Simulation summary

compound & space group & case & method & ¹⁴N isotropic hyperfine coupling constant [MHz] & dipolar hyperfine coupling T of ¹⁴N (A∥ = A_iso + 2T) [MHz] & e²Qq/h (¹⁴N) [MHz] & spin-up minus spin-down electron count in the atom's Voronoi cell [electrons] \\
\hline
h-BN & P63/mmc & Be on B's site, at the measured lattice, charge 0, spin 1/2, about C2v symmetry, nucleus: N with 2 B at 1.44 Å and 1 Be at 1.58 Å, with the most spin & PBEsol on HSE06 geometries & 4.94 & 12.1 & 3.09 & 0.250 \\
AlN & - & Se incorporated on the N sublattice (Se_N), charge 0, spin 1/2, about Cs symmetry, nucleus: N with 4 Al at 1.88 to 1.89 Å, 1.89 Å from the atom with the most spin & DD-PBE0 on HSE06 geometries & 25.0 & 1.27 & -0.46 & 0.036 \\